Calculated properties

Zn6SnO8 [Fm-3m]
functional: DFT-LDA
conduction-band effective mass: 0.22 m_e

CoSBr, atomically thin sheet
functional: GGA-PBE
work function φ: 5.47 eV